| Crystal | Symmetry | Case | Method | Result |
|---|---|---|---|---|
| rhombohedral PdIn | R-3m, No. 166 | - | DFT (LDA) | density of states within about 0.4 eV of the Fermi energy 0.338 states/eV per atom |
| WC-type molybdenum mononitride | P-6m2, No. 187 | - | DFT-HSE06 | density of states within about 0.4 eV of the Fermi energy 0.454 states/eV per atom |
| orthorhombic CoNi3Cu2Sn2 | Fmmm, No. 69 | - | DFT-r2SCAN | density of states within about 0.4 eV of the Fermi energy 0.494 states/eV per atom; max. Γ phonon freq. (computed cell) 266.9 cm^-1; ΔH_mix relative to Ni2CuSn (P4/mmm) and Co2CuSn (P4/mmm) 16.50 meV per atom |
| trigonal Ge11Sn5 | P3m1, No. 156 | - | DFT-r2SCAN | density of states within about 0.4 eV of the Fermi energy 0.130 states/eV per atom |
| CrCu3Se4 | P-43m | - | DFT-HSE06 | density of states within about 0.4 eV of the Fermi energy 0.320 states/eV per atom; spin polarization around the Fermi energy 67.71 %; largest local magnetic moment (spin contribution) 2.455 Bohr magnetons |
| Rh4NiPtAl6 | I4/mmm | - | DFT-HSE06 | density of states within about 0.4 eV of the Fermi energy 0.305 states/eV per atom; max. Γ phonon freq. (computed cell) 375.7 cm^-1 |
| monoclinic V4NiPd | P2/m, No. 10 | - | DFT-r2SCAN | density of states within about 0.4 eV of the Fermi energy 1.014 states/eV per atom; max. Γ phonon freq. (computed cell) 312.1 cm^-1; ΔH_mix relative to V2Pd (Fmmm) and V2Ni (Fmmm) 4.259 meV per atom |
| orthorhombic iron dicarbide | Pnnm, No. 58 | on the lattice of FeN2 | DFT-PBEsol | density of states within about 0.4 eV of the Fermi energy 0.787 states/eV per atom; spin polarization around the Fermi energy -33.79 %; max. Γ phonon freq. (computed cell) 1412 cm^-1; largest local magnetic moment (spin contribution) 0.371 Bohr magnetons |